According to DFT-HSE06, Ca2PdH4 (No. 139) has a bulk modulus of 48 GPa.
According to DFT-PBEsol, CoGe2I6 (No. 12) has a largest spin moment on one atom of 2.228 μB.
According to DFT-PBEsol, Ga4Se3S5 (No. 1) (+2.4% biaxial strain in the (001) plane, other dimensions held) (remark: without LO-TO splitting) has a top optical phonon of 377 cm⁻¹.
At the DFT-PBEsol level, BaAu2GaGe (No. 119) shows an energy of formation of -0.6 eV per atom.
At the DFT-PBEsol level, Be2SnSiAs4 (No. 82) (-1.6% biaxial strain in the (110) plane) shows a lowest optical phonon at the zone centre (negative if imaginary) of 87.55 cm⁻¹.
At the DFT-r2SCAN level, FeSi (Pm-3m) shows a mean Fermi velocity of 1.529 10⁵ m/s.
According to PET-MAD-S 1.6 (machine-learned potential), LiO (P42/mnm) (-3% biaxial strain in the (001) plane, other dimensions held) has an energy relative to the unstrained cell of 5.690 meV/atom and a mean in-plane stress, positive in tension of -3.292 GPa.
At the PET-MAD-S 1.6 (machine-learned potential) level, La2InTe (No. 63) shows a bulk modulus of 61 GPa.
At the DFT-PBEsol level, In3GaSb4 (Amm2) shows a lowest optical phonon at the zone centre (negative if imaginary) of 29.31 cm⁻¹, a mean lattice thermal conductivity at 300 K of 9.207 W/(m K) and a mean lattice thermal conductivity at 300 K with a single isotope of each element of 9.257 W/(m K).
At the rSCAN level, Be5Ti (No. 191) shows an energy of formation of -0.2 eV per atom.
At the DFT-HSE06 level, TiVN (No. 129) shows an energy of formation of -1.3 eV per atom.
According to DFT-PBEsol, Cs2K2OI2 (No. 139) (remark: doubtful) has a hole mass (harmonic mean over directions) of 2.473 m_e.
According to optB88-vdW, Ti4PtS5Se5 (No. 156) has a density of states within about 0.4 eV of the Fermi level of 0.344 states/eV per atom.
According to DFT-PBEsol, LaAlSeS (No. 6) has a calculated smallest direct gap of 0.739 eV.
At the DFT-r2SCAN level, PtPd2 (No. 164) (+2% biaxial strain in the (0001) plane) shows a lowest optical phonon at the zone centre (negative if imaginary) of 82.69 cm⁻¹.
According to HSE12s, RuRh2Pt (No. 123) has a density of states within about 0.2 eV of the Fermi level of 0.731 states/eV per atom and a mean Fermi velocity of 6.691 10⁵ m/s.
At the DFT-r2SCAN level, Sr3Sc2O5Te (No. 123) shows a median energy of the optical transitions of 6.836 eV.
At the DFT-PBEsol level, Zr4SnC2Se (No. 187) shows a density of states within about 0.2 eV of the Fermi level of 0.360 states/eV per atom, a shear modulus (Hill average) of 97.02 GPa, a Young's modulus (Hill average) of 238.9 GPa, an elastic constant C11 of 257.4 GPa, an elastic constant C12 of 77.44 GPa and an elastic constant C13 of 97.84 GPa.
According to MS-PBEl, TaNiAs (No. 194) has a density of states within about 0.2 eV of the Fermi level of 0.414 states/eV per atom.
According to DFT-r2SCAN, VAg (P4/nmm) (on the lattice of TiAg) has a density of states within about 0.2 eV of the Fermi level of 0.769 states/eV per atom, a spin polarisation near the Fermi level of 56.11 % and a largest spin moment on one atom of 1.007 μB.
At the HISS level, SrSc2O4 (No. 40) (-0.5% biaxial strain in the (010) plane) shows a calculated band gap of 5.7 eV.
According to DFT-r2SCAN, Mg2Sc2Cu (I4/mmm) has a lattice constant a of 3.275 Å, a lattice constant c of 19.28 Å, a density of 3.245 g/cm³, a mean distance to the nearest neighbour of 2.906 Å, a shortest distance from Mg to its first shell of neighbours of 3.082 Å and a longest distance from Mg to its first shell of neighbours of 3.275 Å.
According to DFT-r2SCAN, Rb4TeSeS4 (Cm) (on the lattice of Cs4TeSeS4) has a calculated smallest direct gap of 1.409 eV.
At the DFT (LDA) level, W2TaB2 (No. 127) shows a calculated band gap of 0.0 eV.
At the DFT-r2SCAN level, Cs2Au2Se3S (No. 38) shows a lowest optical phonon at the zone centre (negative if imaginary) of 21.44 cm⁻¹.
At the DFT-r2SCAN level, K2YbCl4 (No. 139) shows a density of 2.913 g/cm³, a mean distance to the nearest neighbour of 2.773 Å, a lattice constant a of 5.307 Å, a lattice constant c of 15.91 Å and a mean distance from the K site to its 9 nearest neighbours of 3.557 Å.
According to r2SCAN+rVV10, MnSe2 (No. 164) (on the lattice of MnS2) has a lowest optical phonon at the zone centre (negative if imaginary) of 151.1 cm⁻¹.
At the DFT-PBEsol level, SrYAl2 (No. 38) (on the lattice of SrCaAl2) shows a mean distance to the nearest neighbour of 2.996 Å and a mean distance from the Y site to its 6 nearest neighbours of 3.154 Å.
According to DFT (LDA), BaCaMo2O8 (No. 82) (remark: doubtful) has a mean electron mass of 2.04 electron masses.
According to DFT (LDA), HfPtSi (No. 216) has a hole mass (harmonic mean over directions) of 0.480 m_e.
At the DFT-PBEsol level, Ta3WCN3 (No. 6) shows a density of states within about 0.2 eV of the Fermi level of 0.067 states/eV per atom, a shear modulus (Hill average) of 259.4 GPa, a Young's modulus (Hill average) of 630.7 GPa, a Poisson's ratio (Hill average) of 0.216, a longitudinal speed of sound in a polycrystal of 6.833 km/s and a transverse speed of sound in a polycrystal of 4.113 km/s.
According to r2SCAN+rVV10, SnZnSeTe (P63mc) has an energy of formation of -0.4 eV per atom.